{"compound": "a-SiO2 (4.1 OH/nm²)", "system": "MoO2Cl2 adsorbed on a full inhibitor layer of trimethoxy(propyl)silane (bound by Si(nPr)(OMe)3 + H* → SiC5H13O2* + CH4O; 2.8 per nm²), less one molecule per cell,, A = 1.45 nm² per cell", "method": "transition-state theory on rev-vdW-DF2//r²SCAN+rVV10", "remark": "not checked against measurements; one patch of a glass that a learned potential made; the slab has a lower form; with estimated vibrations", "molecular desorption activation energy from the local Arrhenius slope at 400 °C [eV]": 0.65, "log10 of the molecular desorption rate constant in s⁻¹ at 250 °C": 11.3, "log10 of the molecular desorption rate constant in s⁻¹ at 400 °C": 12.7}
{"compound": "β-Si3N4(0001) surface with OH and NH densities of 6.0 and 6.0 nm⁻², respectively", "system": "Mo(CO)6 adsorbed, A = 1.50 nm² per cell", "method": "transition-state theory on r²SCAN+rVV10", "remark": "not checked against measurements; the slab has a lower form", "molecular desorption activation energy from the local Arrhenius slope at 250 °C [eV]": 0.54, "log10 of the frequency factor for molecular desorption in s⁻¹ at 250 °C": 17.1, "log10 of the molecular desorption rate constant in s⁻¹ at 150 °C": 10.7, "log10 of the molecular desorption rate constant in s⁻¹ at 250 °C": 11.9, "log10 of the molecular desorption rate constant in s⁻¹ at 350 °C": 12.7}
{"compound": "a-Al2O3 (7.2 OH/nm²)", "system": "butanal adsorbed, A = 1.11 nm² per cell", "method": "transition-state theory on r²SCAN+rVV10", "remark": "not checked against measurements; includes a surface proton's move; one patch of a glass that a learned potential made; the slab has a lower form", "molecular desorption activation energy from the local Arrhenius slope at 250 °C [eV]": 1.07, "log10 of the frequency factor for molecular desorption in s⁻¹ at 250 °C": 18.0, "log10 of the molecular desorption rate constant in s⁻¹ at 150 °C": 5.2, "log10 of the molecular desorption rate constant in s⁻¹ at 250 °C": 7.7, "log10 of the molecular desorption rate constant in s⁻¹ at 350 °C": 9.3, "log10 of the molecular desorption rate constant in s⁻¹ at 450 °C": 10.5}
{"compound": "bare W(110)", "system": "(cyclopentadienyl)tris(dimethylamido)hafnium adsorbed on a full inhibitor layer of pyrrole (bound by pyrrole → C4H4N* + ½ H2; 4.7 per nm²), 1.48 nm² cell", "method": "transition-state theory on r²SCAN+rVV10", "remark": "not checked against measurements; with estimated vibrations", "molecular desorption activation energy from the local Arrhenius slope at 250 °C [eV]": 0.95, "log10 of the frequency factor for molecular desorption in s⁻¹ at 250 °C": 19.1, "log10 of the molecular desorption rate constant in s⁻¹ at 150 °C": 7.8, "log10 of the molecular desorption rate constant in s⁻¹ at 250 °C": 10.0, "log10 of the molecular desorption rate constant in s⁻¹ at 350 °C": 11.4}